Simulation summary

| Compound | Space group | Functional | Transparency bandwidth above the lowest plasmon energy [eV] | Energy width of the hyperbolic regime [eV] | Chroma C* | Lightness L* | a* | b* (yellowness/blueness) |
|---|---|---|---|---|---|---|---|---|
| MnNb3S6 | P6322 | DFT-r2SCAN | 0.75 | 0.13 | 1 | 68 | 0.00 | -1 |
| tetragonal bilayer strontium ruthenate | - | DFT-r2SCAN | 1.10 | 0.39 | 18 | 41 | -3 | -17 |
| CoCu2YBa2O7 | Pmmm | DFT-r2SCAN | 0.00 | 1.19 | 14 | 49 | 14 | 2 |
| TiHfN2 | P4/mmm | r²SCAN+rVV10 | 0.00 | 0.00 | 33 | 92 | -5 | 32 |
| B2 YMg | Pm-3m | DFT-r2SCAN | 0.00 | 0.00 | 7 | 77.6 | 5 | -5 |
| V2InO5 | Cmcm | DFT-r2SCAN | 0.00 | 0.41 | 6 | 44 | -2 | -6 |
| Ta3TiN4 | Pm-3m | DFT-r2SCAN | 0.00 | 0.00 | 3 | 96 | -1 | 3 |
| Pr3SbTe2 | Immm | r²SCAN+rVV10 | 0.00 | 0.00 | 10 | 57 | -6 | -8 |